Computed values

r2SCAN gives a C38-type MnAlGe(1 1 0) slab an E_vac − EF of 4.10 eV.